| crystal | space group | system | method | remark | surface energy γ [J/m²] |
|---|---|---|---|---|---|
| orthorhombic Pt-Al compound PtAl₃ (100) | Pnma, no. 62 | 13.7 Å film | HSE06 | doubtful: it includes the strain energy of another functional's geometry | 1.7 |
| trigonal LaAuAs (lanthanum gold arsenide) | P3m1, no. 156 | (112̄0) face, 6.6 Å film | HSE06 | doubtful: it includes the strain energy of another functional's geometry | 0.9 |
| tetragonal Sc-V compound ScV₂ (110) | I4/mmm, no. 139 | 9.0 Å film | SevenNet-l3i5 (machine-learned potential) | - | 1.6 |
| tetragonal Sc-Hf-Ga compound Sc₂HfGa (110) | P4/mmm, no. 123 | 9.0 Å film | r²SCAN | - | 1.4 |
| cubic Ti-Pt-Cu-Al compound TiPtCuAl (110) | F4̄3m, no. 216 | 10.8 Å film | PET-OMat-S (machine-learned potential) | - | 1.6 |
| tetragonal Ca-Mg-In compound CaMgIn (001) | P4/nmm, no. 129 | 16.4 Å film | WC | doubtful: it includes the strain energy of another functional's geometry | 0.6 |
| orthorhombic Sc₃SeS₂ (001) | Immm, no. 71 | 22.2 Å film | PBEsol | - | 1.3 |
| LuBiO3 | Pnma | (100) surface, 9.1 Å film | r2SCAN+D3(BJ) | - | 1.2 |
| orthorhombic Tb-Ni-Al compound TbNiAl₂ (001) | Cmcm, no. 63 | 6.8 Å film | PBEsol | - | 1.8 |
| tetragonal Ag₂AlBSe₄ (100) | I4̄, no. 82 | 14.4 Å film | mBEEF | doubtful: it includes the strain energy of another functional's geometry | 0.6 |
| TiV2C2 | Immm | (010) surface, 4.0 Å film | MACE-MPA-0 (machine-learned potential) | - | 2.6 |
| BaMg3 | P63/mmc | (0001) surface, 8.1 Å film | PBEsol | - | 0.5 |
| hexagonal Ta-Rh compound TaRh₃ (0001) | P6₃/mmc, no. 194 | 6.6 Å film | PET-OMat-S (machine-learned potential) | - | 2.2 |
| orthorhombic GeS₂ (100) | Fdd2, no. 43 | 9.2 Å film | PBEsol | - | 0.4 |
| MgScHf | P4/nmm | (100) surface, 6.3 Å film | HSE06 | doubtful: it includes the strain energy of another functional's geometry | 1.4 |
| hexagonal W₂MoCrN₄ (tungsten molybdenum chromium nitride) | P6̄m2, no. 187 | (112̄0) face, 4.2 Å film | HSEsol | doubtful: it includes the strain energy of another functional's geometry | 2.6 |
| orthorhombic MgRhSi₂ (magnesium rhodium silicide) | Cmcm, no. 63 | (010) face, 13.4 Å film | r²SCAN | - | 1.2 |
| TiW2NbO8 | Cmm2 | (010) surface, 6.9 Å film | r²SCAN | - | 1.2 |
| Cd5Se3Te2 | R3m | (010) surface, 8.8 Å film | r²SCAN | - | 0.3 |
| Au5Ag2In3 | C2/c | (001) surface, 7.7 Å film | HISS | doubtful: it includes the strain energy of another functional's geometry | 0.8 |
| orthorhombic IrPTe (001) | Pbca, no. 61 | 18.3 Å film | rev-vdW-DF2 | doubtful: it includes the strain energy of another functional's geometry | 0.9 |
| orthorhombic perovskite CdSnO₃ (100) | - | 11.2 Å film | LDA | doubtful: it includes the strain energy of another functional's geometry | 1.4 |
| cubic Sc₆In₂O (scandium indium oxide) | Fm3̄m, no. 225 | (111) face, 20.5 Å film | LDA | doubtful: it includes the strain energy of another functional's geometry | 1.5 |
| AlSiP3 | Pnma | (001) surface, 6.1 Å film | r2SCAN+D3(BJ) | doubtful: it includes the strain energy of another functional's geometry | 0.7 |